Simulation summary

[r²SCAN0] AlKO₈Si₃ (space group Cm): formation energy per atom = -3.1 eV/atom; vs lab value: AlKO8Si3 (sanidine, C2/m): formation enthalpy -3965.6 kJ/mol (298.15 K)